Calculated properties

We ran HSE06 ΔSCF on r²SCAN+rVV10 geometries on an As atom (in AsH2; bonded to 2 H, and to 2 Al of the surface) of reacted AsH3 (split into AsH2 (on Al) and H (on N)) on AlN(10-10) (clean surface) (surface concentration Γ = 1.08 nm⁻²) (remark: not checked against measurements; other products may be lower) and found that its ΔEB(As 3d5/2) relative to As bound to 3 H in AsH₃(g) is -2.35 eV.
We ran PBEsol ΔSCF on r²SCAN+rVV10 geometries on a surface As atom (bonded to 3 Ga, and to Cl of the adsorbate; 0.4 Å below the adsorbate-free surface's top heavy atom) beside reacted Cl2 (split into Cl (on As) and Cl (on Ga)) on GaAs(110) (clean surface) (surface concentration Γ = 0.74 nm⁻²) (remark: its lab check passed, but had no case like this; other products may be lower) and found that its binding energy offset of the arsenic 3d5/2 photoemission peak from the substrate's own peak is 1.07 eV.
We ran HSE06 ΔSCF on r²SCAN+rVV10 geometries on a surface As atom (bonded to H and 3 In; 0.4 Å below the adsorbate-free surface's top heavy atom) beside the adsorbed product of the step H2O → OH* + H* (H2O dissociates at a bond to H) on bare InAs(110) (coverage 0.64 per nm²) (remark: its lab check passed, but had no case like this; the product may have lower forms) and found that its binding energy offset of the arsenic 3d5/2 photoemission peak from the substrate's own peak is 0.59 eV.